Calculated properties

Within r2SCAN, AgTiS2 (R-3m) is found to have a real part ε_1 of the complex permittivity for 633 nm light of 1.7 and an imaginary part of the dielectric constant at a wavelength of 633 nm of 7.5.
Within r2SCAN, ScCd2Sn (P4/mmm) is found to have a real part ε_1 of the complex permittivity for 633 nm light of -13 and an imaginary part of the dielectric constant at a wavelength of 633 nm of 27.
PtAgZn2 (Fm-3m) was studied in r2SCAN, where its real part ε_1 of the complex permittivity for 633 nm light equals -16 and its imaginary part of the dielectric constant at a wavelength of 633 nm equals 3.1.
Mg8RhSn2 (Immm) was studied in r2SCAN, where its real part ε_1 of the complex permittivity for 633 nm light equals -2.4 and its imaginary part of the dielectric constant at a wavelength of 633 nm equals 36.
Ba5GaBr5 (C2/m) was studied in r2SCAN+rVV10, where its real part ε_1 of the complex permittivity for 633 nm light equals 2.0 and its imaginary part of the dielectric constant at a wavelength of 633 nm equals 3.7.
Within r2SCAN, UCoGa (P-62m) is found to have a real part ε_1 of the complex permittivity for 633 nm light of 1.1 and an imaginary part of the dielectric constant at a wavelength of 633 nm of 30.
BaZnGe (P6_3/mmc) was studied in r2SCAN, where its real part ε_1 of the complex permittivity for 633 nm light equals -0.62 and its imaginary part of the dielectric constant at a wavelength of 633 nm equals 14.
La5PtAg2 (Pbam) was studied in r2SCAN, where its real part ε_1 of the complex permittivity for 633 nm light equals -8.9 and its imaginary part of the dielectric constant at a wavelength of 633 nm equals 17.
Within r2SCAN, ErH3 (Fm-3m) is found to have a real part ε_1 of the complex permittivity for 633 nm light of 10 and an imaginary part of the dielectric constant at a wavelength of 633 nm of 14.
Y4SnTe3 (I4/mmm) was studied in r2SCAN+rVV10, where its real part ε_1 of the complex permittivity for 633 nm light equals 5.1 and its imaginary part of the dielectric constant at a wavelength of 633 nm equals 8.5.
La3Ir2Ga3 (Cmcm) was studied in r2SCAN, where its real part ε_1 of the complex permittivity for 633 nm light equals -1.2 and its imaginary part of the dielectric constant at a wavelength of 633 nm equals 19.
Within r2SCAN, Ca2PtIn6 (P-3m1) is found to have a real part ε_1 of the complex permittivity for 633 nm light of -13 and an imaginary part of the dielectric constant at a wavelength of 633 nm of 15.
CoNi6Cu2 (P-6m2) was studied in r2SCAN, where its real part ε_1 of the complex permittivity for 633 nm light equals -14 and its imaginary part of the dielectric constant at a wavelength of 633 nm equals 22.
La2Pd12P7 (P-3) was studied in r2SCAN, where its real part ε_1 of the complex permittivity for 633 nm light equals -4.1 and its imaginary part of the dielectric constant at a wavelength of 633 nm equals 14.
Lu3Ir3Ga8 (Immm) was studied in r2SCAN, where its real part ε_1 of the complex permittivity for 633 nm light equals 7.0 and its imaginary part of the dielectric constant at a wavelength of 633 nm equals 19.
Within r2SCAN, SrAu5Al2 (Immm) is found to have a real part ε_1 of the complex permittivity for 633 nm light of -15 and an imaginary part of the dielectric constant at a wavelength of 633 nm of 17.
Sc3Se4 (R-3m) was studied in r2SCAN+rVV10, where its real part ε_1 of the complex permittivity for 633 nm light equals 8.7 and its imaginary part of the dielectric constant at a wavelength of 633 nm equals 1.6.
La3Al2Sn4 (C2/m) was studied in r2SCAN, where its real part ε_1 of the complex permittivity for 633 nm light equals 1.4 and its imaginary part of the dielectric constant at a wavelength of 633 nm equals 14.
Within r2SCAN, SmPd3S4 (Pm-3n) is found to have a real part ε_1 of the complex permittivity for 633 nm light of 10 and an imaginary part of the dielectric constant at a wavelength of 633 nm of 16.
Hf2ZrRh (P4/mmm) was studied in r2SCAN, where its real part ε_1 of the complex permittivity for 633 nm light equals -7.3 and its imaginary part of the dielectric constant at a wavelength of 633 nm equals 25.
Within r2SCAN, ScZr2Zn (Cm) is found to have a real part ε_1 of the complex permittivity for 633 nm light of -0.86 and an imaginary part of the dielectric constant at a wavelength of 633 nm of 22.
LaMgNi2 (Pnma) was studied in r2SCAN, where its real part ε_1 of the complex permittivity for 633 nm light equals -3.3 and its imaginary part of the dielectric constant at a wavelength of 633 nm equals 22.
Within r2SCAN, LaYPt4Sn2 (P-6m2) is found to have a real part ε_1 of the complex permittivity for 633 nm light of -1.6 and an imaginary part of the dielectric constant at a wavelength of 633 nm of 9.3.
Sr2Rh4PtB4 (Fmmm) was studied in r2SCAN, where its real part ε_1 of the complex permittivity for 633 nm light equals -2.9 and its imaginary part of the dielectric constant at a wavelength of 633 nm equals 18.